Computed values

Task: estimate the LDA on r2SCAN+rVV10 geometries result for a free-standing (100) slab of antipolar orthorhombic (Pbca) HfO2 with 6 cation layers (indexed on a 10.0 × 5.2 × 5.0 Å cell, with 2 HCl taken up on each face per 26 Å² cell) (remark: not checked against measurements).
Answer: surface energy (mean of both faces, relative to the crystal and free HCl at 0 K) -0.50 J/m2, energy relative to the bulk monoclinic (P21/c) phase and free HCl at 0 K -108.3 meV per cation, energy of the crystal that it was cut from relative to the bulk monoclinic (P21/c) phase 28.9 meV per cation and energy change from the bare film (per HCl taken up, negative if favorable) -2.191 eV

Task: estimate the BEEF-vdW on rescaled rev-vdW-DF2 geometries result for F in place of one Ru atom 0.8 Å below the stepped Ru(10-15) surface (F relaxes off the site) (remark: the same calculation in rev-vdW-DF2 missed its lab check on pure metals; metastable, as the impurity lies lower away from the site).
Answer: substitution energy (F taken from gaseous HF minus ½ H2, Ru returned to solid Ru) 1.01 eV and segregation energy (from the like site 3.9 Å deep, negative if this site is favored) -3.33 eV

Q: What does DFT (r2SCAN) give for the fcc Cu(111) / D022 Al3Ti(112) junction (listed from the bottom up, matched at 15:3 surface cells, strained by up to 2.2%, each crystal's close-packed rows turned from the last one's by 11°) (remark: this method missed its lab check; an idealized interface; it has moments that may be an artifact)?
A: The work of adhesion (between the lower Cu and the upper Al3Ti) is 2.78 J/m².

Q: What does RPBE//rev-vdW-DF2 give for the reaction SiH2I2* → SiHI2* + H* on Si-terminated tetragonal WSi2(112) (remark: not checked against measurements)?
A: The reaction energy (each species adsorbed separately) is -1.27 eV.

Task: estimate the hybrid DFT (HSE06) result for Cd on Si's site in 3C-SiC (F-43m) (charge -2) (remark: from a small supercell, whose images affect the defect strongly).
Answer: on-site force constant of Cd (in any direction) 16.3 eV/Å²

Q: What does r2SCAN-D4//ωB97X-D3(BJ) give for gaseous TaH (name: tantalum monohydride) (remark: not checked against measurements)?
A: The anion vertical detachment energy is 0.82 eV.

Task: estimate the PBE0-D3(BJ)/SMD//B3LYP-D4 with no outer waters result for the aqueous conversion of [Zr(C3H2O4)2(H2O)4] (square antiprismatic, singlet, ligand bound by 4 carboxyl O) to [Zr(C3H2O4)2(H2O)3] (capped trigonal prismatic, singlet, ligand bound by 4 carboxyl O) (balanced by liquid water; ligand, in any protonation state: malonate) (remark: not checked against measurements).
Answer: standard Gibbs energy change at 25 °C -11.8 kJ/mol

Task: estimate the r2SCAN-D4//PBE0-D3(BJ) result for the gas-phase reaction [Al(OiPr)3]2 → 2 Al(OiPr)3 (remark: not checked against measurements).
Answer: dissociation enthalpy at 298 K 286.1 kJ/mol

Task: estimate the r2SCAN-D4/SMD//B3LYP-D4 result for HF-mediated Si–O bond cleavage of SiH3-OH in water (3 further explicit waters, etchant at 1 mol/L, associative path) (remark: this method missed its lab check; no saddle was found, so a constrained structure stands in for it).
Answer: Gibbs energy of the third transition state relative to the separated reactants (Si-O breaks, 25 °C) 14.3 kJ/mol

Task: estimate the HSE06 on r2SCAN+rVV10 geometries result for polar orthorhombic HfO2 (space group 29) with cation-site Ba at 3.12% and compensating O vacancies on 1.56% of the O sublattice ((111) film at +3% biaxial strain, one quasi-random Hf31BaO63 cell, uniform polarization reversal with oxygen crossing the cation planes, through Pbcm).
Answer: calculated band gap (at the transition state) 5.09 eV

Task: estimate the DFT (r2SCAN) result for the Σ17 (410)[001] symmetric tilt grain boundary in bcc Mo (remark: this method missed its lab check).
Answer: grain boundary energy 2.127 J/m² and excess volume per area 0.24 Å

Task: estimate the optB88-vdW//rev-vdW-DF2 result for the surface reaction CH3CHC(O)CHCHC_ads → CH2CHC(O)CHCHC_ads + H_ads on single-crystal Rh(211) (remark: the same calculation in rev-vdW-DF2 missed its lab check).
Answer: activation barrier from the adsorbed reactant 0.37 eV

Q: What does PBE0-D3(BJ)//ωB97X-D3(BJ) give for the gas-phase dissociative ionization e⁻ + Hnacnac → nacnac + H⁺ + 2 e⁻ (parent molecule: N,N'-dimethyl-2,4-pentanediimine (enamine), nacnac: the neutral radical of the N,N'-dimethyl-2,4-pentanediiminato ligand)?
A: The thermochemical threshold energy at 0 K is 17.45 eV.

Task: estimate the ωB97M-V//ωB97X-D3(BJ) result for the dissociation of gaseous VBr4⁺ into VBr3 and Br⁺ (remark: not checked against measurements; unsure, as CCSD(T) disagrees; the double hybrid and the other functionals disagree).
Answer: dissociation energy at 0 K 4.75 eV

Q: What does PBEsol ΔSCF on r2SCAN+rVV10 geometries give for a surface Al atom (bonded to 4 O, and to Br of the adsorbate; 1.4 Å below the adsorbate-free surface's top heavy atom) beside reacted SiBr4 (split into Br3HOSi (with OH from the slab, with no bond to the surface) and Br (on Al)) on amorphous Al2O3 surface at a coverage of 7.2 OH per nm² (coverage 0.90 per nm²) (remark: its lab check passed, but had no case like this; one small patch, and a learned potential made the glass; the surface is metastable, as it has a lower form; other products may be lower)?
A: The core-level Al 2p3/2 binding-energy shift (relative to the substrate's own line) is 0.50 eV.

Task: estimate the B3LYP-D4/C-PCM result for the breaking of the silicon-silicon bond in Si(OH)F2-SiH3 (a molecular model of silicon) by liquid water (3 further explicit waters, in pure water, associative path) (remark: this method missed its lab check).
Answer: Gibbs energy rise at 25 °C (between the two points that set ωB97M-V's barrier) 106.6 kJ/mol

Task: estimate the DFT (r2SCAN) result for V_O defect in amorphous In-Ga oxide, In/Ga = 3/1 (mean over sites, Fermi level at the conduction band minimum, against ½O2) (remark: a learned potential made the glass; not checked against measurements; some of its traps are shallow in r2SCAN, and may ionise in a larger cell).
Answer: formation energy (charge 0) 3.73 eV

Q: What does DFT (r2SCAN) give for Mg on Ag's site in Ag (Fm-3m) (remark: the same calculation in PBEsol missed its lab check)?
A: The isotropic principal value of the elastic dipole (positive if it expands the crystal) is 0.4 eV.

Q: What does hybrid DFT (HSE06) give for substitutional Cu on the Mo site in freestanding 2H-MoTe2 monolayer (remark: the spin is unsure; may be a broken-symmetry spin state; such sites, shapes and spins missed their lab check)?
A: The net spin moment (charge 0) is 1 μB.

Task: estimate the PBE0-D3(BJ)/SMD//B3LYP-D4 result for the reaction NH2OH + Si(OH)2(GeH3)2 → Si(OH)2(GeH3)(ONH2) + GeH4 in aqueous solution (undissociated molecules at 1 mol/L in pure water, no explicit solvent) (remark: checked against only a few measurements).
Answer: Gibbs energy of reaction at 25 °C -79.0 kJ/mol

Task: estimate the RPBE on r2SCAN+rVV10 geometries result for K adatom on free-standing 1L 1H-WSe2 with one top-face Se atom exchanged for O (remark: not checked against measurements).
Answer: barrier to pass through the sheet from where it lands (from above) 8.24 eV and barrier to pass through the sheet from where it lands (from below) 7.75 eV

Q: What does DFT (r2SCAN) give for hydrogen interstitial defect in amorphous In-Ga-Zn oxide of metal composition In:Ga:Zn = 1:3:2 (charge -1, with H bonded to Ga at 1.54 Å, and 2.44 Å from the nearest O) (remark: a learned potential made the glass; this method's wavenumbers just missed their lab check)?
A: The highest harmonic wavenumber of H is 1980 cm-1 and the Bader charge of H is -0.40 e.

Task: estimate the transition-state theory on r2SCAN+rVV10 result for the reaction BuSH → SBu* + H* (by S-H scission; BuSH = butanethiol) on bare C54-TiSi2(001) (1.57 nm² cell, gas at 10 Pa) (remark: this method missed its lab check on sticking probabilities; the slab has a lower form).
Answer: Arrhenius activation energy of the reaction from the adsorbed state (250 °C) 0.20 eV, log10 of the prefactor of the reaction from the adsorbed state in s⁻¹ (250 °C) 12.9, log10 of the rate constant of the reaction from the adsorbed state in s⁻¹ (250 °C) 11.0, log10 of the reverse rate constant in s⁻¹ (250 °C) 3.6 and log10 of the reaction probability per collision (250 °C) 0.0

Q: What does DFT (r2SCAN) give for an O atom (bonded to 1 Ga and 3 Zn; 3.65 Å from the defect) at interstitial H (charge +1; as a hydroxyl; nearest metals In at 2.5 Å, In at 2.7 Å, In at 2.7 Å, Ga at 2.7 Å and Ga at 2.8 Å) in InGaZnO4 (amorphous) (remark: such values missed their lab check; a learned potential made the glass; the sign means little, as η is near 1)?
A: The quadrupole coupling C_Q of ¹⁷O is -3.61 MHz and the field-gradient asymmetry η is 0.93.